Simulation summary

Co2PdTe6 in P-31m was studied in r2SCAN+rVV10, where its unscreened Drude plasma frequency ħω_p equals 4.41 eV, its minimum unscreened ħω_p over polarizations equals 3.59 eV, its first (lowest) plasmon energy equals 18.56 eV, its localized surface plasmon resonance quality factor −ε_1/ε_2 at 633 nm equals 0.03, its solar absorptance at zero transmittance equals 41 % and its fraction of daylight transmitted by a 10-nm-thick film equals 21 %.
Within r2SCAN, AlZnSr in Pnma is found to have an unscreened Drude plasma frequency ħω_p of 3.52 eV, a minimum unscreened ħω_p over polarizations of 2.74 eV, a first (lowest) plasmon energy of 11.48 eV, a localized surface plasmon resonance quality factor −ε_1/ε_2 at 633 nm of 0.05, a solar absorptance at zero transmittance of 42 % and a fraction of daylight transmitted by a 10-nm-thick film of 21 %.
Within r2SCAN, PdNi2Ge2 in Immm is found to have an unscreened Drude plasma frequency ħω_p of 5.47 eV, a minimum unscreened ħω_p over polarizations of 4.43 eV, a first (lowest) plasmon energy of 18.38 eV, a localized surface plasmon resonance quality factor −ε_1/ε_2 at 633 nm of 0.15, a solar absorptance at zero transmittance of 42 % and a fraction of daylight transmitted by a 10-nm-thick film of 30 %.
Within r2SCAN, L12 Pt3Lu is found to have an unscreened Drude plasma frequency ħω_p of 5.02 eV, a first (lowest) plasmon energy of 13.75 eV, a solar absorptance at zero transmittance of 44 %, a fraction of daylight transmitted by a 10-nm-thick film of 14 % and an average imaginary part of the interband relative permittivity (800–2500 nm) of 19.
La3NiSn3Ge2 in P-62m was studied in r2SCAN, where its unscreened Drude plasma frequency ħω_p equals 2.97 eV, its minimum unscreened ħω_p over polarizations equals 2.03 eV, its first (lowest) plasmon energy equals 13.49 eV, its solar absorptance at zero transmittance equals 42 %, its fraction of daylight transmitted by a 10-nm-thick film equals 22 % and its width of the photon-energy range with hyperbolic dispersion equals 0.00 eV.
InAu3Ba2 in Fmmm was studied in r2SCAN, where its unscreened Drude plasma frequency ħω_p equals 3.45 eV, its minimum unscreened ħω_p over polarizations equals 2.73 eV, its first (lowest) plasmon energy equals 7.10 eV, its localized surface plasmon resonance quality factor −ε_1/ε_2 at 633 nm equals 0.55, its solar absorptance at zero transmittance equals 42 % and its fraction of daylight transmitted by a 10-nm-thick film equals 42 %.
GaAg6Sb in P4/mmm was studied in r2SCAN, where its unscreened Drude plasma frequency ħω_p equals 6.42 eV, its minimum unscreened ħω_p over polarizations equals 5.54 eV, its localized surface plasmon resonance quality factor −ε_1/ε_2 at 633 nm equals 0.96, its solar absorptance at zero transmittance equals 25 %, its fraction of daylight transmitted by a 10-nm-thick film equals 32 % and its width of the photon-energy range with hyperbolic dispersion equals 0.00 eV.
PdCa2Ba in Cmcm was studied in r2SCAN, where its unscreened Drude plasma frequency ħω_p equals 2.31 eV, its minimum unscreened ħω_p over polarizations equals 2.22 eV, its first (lowest) plasmon energy equals 8.40 eV, its localized surface plasmon resonance quality factor −ε_1/ε_2 at 633 nm equals 0.73, its solar absorptance at zero transmittance equals 40 % and its fraction of daylight transmitted by a 10-nm-thick film equals 50 %.
Within r2SCAN, Fe6CoRh in P4/mmm is found to have an unscreened Drude plasma frequency ħω_p of 5.42 eV, a first (lowest) plasmon energy of 15.12 eV, a localized surface plasmon resonance quality factor −ε_1/ε_2 at 633 nm of 0.14, a solar absorptance at zero transmittance of 37 %, a fraction of daylight transmitted by a 10-nm-thick film of 21 % and a width of the photon-energy range with hyperbolic dispersion of 0.00 eV.
Ba2Au4In3Bi in P-4m2 was studied in r2SCAN, where its unscreened Drude plasma frequency ħω_p equals 3.39 eV, its minimum unscreened ħω_p over polarizations equals 2.24 eV, its first (lowest) plasmon energy equals 9.92 eV, its localized surface plasmon resonance quality factor −ε_1/ε_2 at 633 nm equals 0.60, its solar absorptance at zero transmittance equals 35 % and its fraction of daylight transmitted by a 10-nm-thick film equals 29 %.
Sr2CaRh2 in Immm was studied in r2SCAN, where its unscreened Drude plasma frequency ħω_p equals 3.36 eV, its minimum unscreened ħω_p over polarizations equals 2.81 eV, its first (lowest) plasmon energy equals 6.79 eV, its solar absorptance at zero transmittance equals 51 %, its fraction of daylight transmitted by a 10-nm-thick film equals 34 % and its width of the photon-energy range with hyperbolic dispersion equals 0.00 eV.
Cu3Pt2Pd4 in C2/m was studied in r2SCAN, where its unscreened Drude plasma frequency ħω_p equals 4.87 eV, its minimum unscreened ħω_p over polarizations equals 3.90 eV, its localized surface plasmon resonance quality factor −ε_1/ε_2 at 633 nm equals 0.56, its solar absorptance at zero transmittance equals 31 %, its fraction of daylight transmitted by a 10-nm-thick film equals 23 % and its width of the photon-energy range with hyperbolic dispersion equals 0.00 eV.